First-principles data

According to BEEF-vdW, PbFeO(BO3) (Pnma) has a formation enthalpy of -1.69 eV/atom.